the gas-phase reaction AlH2Br → AlHBr + H by r2SCAN-D4//PBE0-D3(BJ) (remark: not checked against measurements) => bond dissociation enthalpy at 298 K 330.9 kJ/mol
gas-phase reaction AlEt3(PMe3) → AlEt3 + PMe3 by ωB97M(2)//PBE0-D3(BJ) (remark: this method missed its lab check) => bond dissociation enthalpy at 298 K 92.4 kJ/mol
gas-phase reaction MnCp(CO)2(OH2) → MnCp(CO)2 + H2O by ωB97M-V//PBE0-D3(BJ) (remark: this method missed its lab check; unsure, as CCSD(T) disagrees; a ground state's spin is unsure) => bond dissociation enthalpy at 298 K 54.1 kJ/mol, Gibbs energy of reaction at 298 K and 1 bar 6 kJ/mol, Gibbs energy of reaction at 500 K and 1 bar -28 kJ/mol, Gibbs energy of reaction at 700 K and 1 bar -61 kJ/mol
gas-phase reaction InMe2(NEtMe) → InMe(NEtMe) + Me by PBE0-D3(BJ) (remark: not checked against measurements) => bond dissociation enthalpy at 298 K 256.5 kJ/mol, reaction entropy at 298 K and 1 bar 144 J/(mol K)
gas-phase reaction SiF4(thf) → SiF4 + THF, thf: tetrahydrofuran by PBE0-D3(BJ) (remark: not checked against measurements) => bond dissociation enthalpy at 298 K 18.7 kJ/mol, reaction entropy at 298 K and 1 bar 146 J/(mol K)
gas-phase reaction MnCp(CO)2(NMe3) → MnCp(CO)(NMe3) + CO by PBE0-D3(BJ) (remark: this method missed its lab check; a ground state's spin is unsure) => bond dissociation enthalpy at 298 K 153.4 kJ/mol, reaction entropy at 298 K and 1 bar 196 J/(mol K)
gas-phase reaction GeH2(OH2) → GeH2 + H2O by ωB97M(2)//PBE0-D3(BJ) (remark: not checked against measurements) => bond dissociation enthalpy at 298 K 50.9 kJ/mol
gas-phase reaction Ti(iBu)(OMe)3 → Ti(OMe)3 + iBu by ωB97M(2)//PBE0-D3(BJ) => bond dissociation enthalpy at 298 K 230.8 kJ/mol
gas-phase reaction SiF4(NHMe2) → SiF4 + HNMe2 by r2SCAN-D4//PBE0-D3(BJ) (remark: not checked against measurements) => bond dissociation enthalpy at 298 K 56.9 kJ/mol
gas-phase reaction GaH2(vinyl) → GaH2 + vinyl by CCSD(T)//PBE0-D3(BJ) (remark: not checked against measurements) => bond dissociation enthalpy at 298 K 358.6 kJ/mol
gas-phase reaction HfF(OH)3 → HfF(OH)2 + OH by r2SCAN-D4//PBE0-D3(BJ) (remark: not checked against measurements) => bond dissociation enthalpy at 298 K 530.9 kJ/mol
gas-phase reaction MgCl(NCO) → MgCl + NCO by ωB97M(2)//PBE0-D3(BJ) (remark: not checked against measurements) => bond dissociation enthalpy at 298 K 448.5 kJ/mol
the gas-phase reaction GaMe2(Me-amd) → GaMe2 + Me-amd, Me-amd: N,N'-dimethylacetamidinato by r2SCAN-D4//PBE0-D3(BJ) (remark: not checked against measurements) => bond dissociation enthalpy at 298 K 382.9 kJ/mol
the gas-phase reaction GeEt → Ge + Et by r2SCAN-D4//PBE0-D3(BJ) => bond dissociation enthalpy at 298 K 215.2 kJ/mol
gas-phase reaction NbF4(NHMe) → NbF4 + NHMe by PBE0-D3(BJ) (remark: not checked against measurements) => bond dissociation enthalpy at 298 K 313.1 kJ/mol, reaction entropy at 298 K and 1 bar 179 J/(mol K)
gas-phase reaction Ca(NMe2)2 → Ca(NMe2) + NMe2 by PBE0-D3(BJ) (remark: not checked against measurements) => bond dissociation enthalpy at 298 K 246.5 kJ/mol, reaction entropy at 298 K and 1 bar 172 J/(mol K)
the gas-phase reaction SiCl2(PH3) → SiCl2 + PH3 by ωB97M-V//PBE0-D3(BJ) (remark: not checked against measurements) => bond dissociation enthalpy at 298 K 28.1 kJ/mol, Gibbs energy of reaction at 298 K and 1 bar -12 kJ/mol, Gibbs energy of reaction at 500 K and 1 bar -40 kJ/mol, Gibbs energy of reaction at 700 K and 1 bar -67 kJ/mol
gas-phase reaction GeF4(NH2Me) → GeF4 + MeNH2 by CCSD(T)//PBE0-D3(BJ) (remark: not checked against measurements) => bond dissociation enthalpy at 298 K 84.6 kJ/mol
the gas-phase reaction InCl2(acac) → InCl2 + acac, acac: acetylacetonato by r2SCAN-D4//PBE0-D3(BJ) (remark: not checked against measurements) => bond dissociation enthalpy at 298 K 352.0 kJ/mol
the gas-phase reaction Hf(NMe2)3(OtBu) → Hf(NMe2)3 + OtBu by ωB97M(2)//PBE0-D3(BJ) (remark: not checked against measurements) => bond dissociation enthalpy at 298 K 522.7 kJ/mol
gas-phase reaction TaCl4(NEt2) → TaCl4 + NEt2 by r2SCAN-D4//PBE0-D3(BJ) (remark: not checked against measurements) => bond dissociation enthalpy at 298 K 295.4 kJ/mol
gas-phase reaction Rh(iPr-amd)(C2H4)2 → Rh(C2H4)2 + iPr-amd, iPr-amd: N,N'-diisopropylacetamidinato by r2SCAN-D4//PBE0-D3(BJ) (remark: not checked against measurements) => bond dissociation enthalpy at 298 K 309.5 kJ/mol
gas-phase reaction Ir(dmamp)3 → Ir(dmamp)2 + dmamp, dmamp: 1-dimethylamino-2-methyl-2-propoxo by ωB97M-V//PBE0-D3(BJ) (remark: not checked against measurements; the functionals disagree widely) => bond dissociation enthalpy at 298 K 219.8 kJ/mol, Gibbs energy of reaction at 298 K and 1 bar 141 kJ/mol, Gibbs energy of reaction at 500 K and 1 bar 89 kJ/mol, Gibbs energy of reaction at 700 K and 1 bar 38 kJ/mol
gas-phase reaction AgCl(NH3) → AgCl + NH3 by PBE0-D3(BJ) (remark: not checked against measurements) => bond dissociation enthalpy at 298 K 124.2 kJ/mol, reaction entropy at 298 K and 1 bar 136 J/(mol K)
gas-phase reaction SiF3Br → SiF3 + Br by CCSD(T)//PBE0-D3(BJ) => bond dissociation enthalpy at 298 K 414.5 kJ/mol
gas-phase reaction InI → In + I by CCSD(T)//PBE0-D3(BJ) (remark: not checked against measurements; spin-orbit coupling is treated only roughly) => bond dissociation enthalpy at 298 K 306.3 kJ/mol
the gas-phase reaction AlF3(SMe2) → AlF3 + Me2S by CCSD(T)//PBE0-D3(BJ) => bond dissociation enthalpy at 298 K 120.1 kJ/mol
gas-phase reaction GaMe(OMe)2 → GaMe(OMe) + OMe by PBE0-D3(BJ) (remark: not checked against measurements) => bond dissociation enthalpy at 298 K 354.0 kJ/mol, reaction entropy at 298 K and 1 bar 169 J/(mol K)
gas-phase reaction Ti(NMe2)4(NH3) → Ti(NMe2)4 + NH3 by ωB97M-V//PBE0-D3(BJ) (remark: not checked against measurements; a ligand is only loosely held) => bond dissociation enthalpy at 298 K 13.2 kJ/mol, Gibbs energy of reaction at 298 K and 1 bar -22 kJ/mol, Gibbs energy of reaction at 500 K and 1 bar -46 kJ/mol, Gibbs energy of reaction at 700 K and 1 bar -70 kJ/mol
gas-phase reaction GaH3(PH3) → GaH3 + PH3 by ωB97M(2)//PBE0-D3(BJ) (remark: this method missed its lab check) => bond dissociation enthalpy at 298 K 48.4 kJ/mol
the gas-phase reaction MnCp(CO)2(py) → MnCp(CO)2 + pyridine, py: pyridine by PBE0-D3(BJ) (remark: this method missed its lab check; a ground state's spin is unsure) => bond dissociation enthalpy at 298 K 113.6 kJ/mol, reaction entropy at 298 K and 1 bar 203 J/(mol K)
gas-phase reaction GeMe3(dmp) → GeMe3 + dmp, dmp: 3-dimethylaminopropyl by ωB97M-V//PBE0-D3(BJ) (remark: not checked against measurements) => bond dissociation enthalpy at 298 K 324.9 kJ/mol, Gibbs energy of reaction at 298 K and 1 bar 265 kJ/mol, Gibbs energy of reaction at 500 K and 1 bar 221 kJ/mol, Gibbs energy of reaction at 700 K and 1 bar 178 kJ/mol